Calculated properties

With ωB97X-D3(BJ), we obtain for the saddle point for the gas-phase TiBr₄ + Ga(CH₃)₃ → Ti(CH₃)Br₃ + Ga(CH₃)₂Br ligand-exchange reaction (step 1 of 2 on the singlet surface) a Ga-Br internuclear distance for the bond formed in going from reactants to products of 2.51 Å and a gallium-bromine bond order from Mayer analysis for the bond that the reaction forms of 0.42.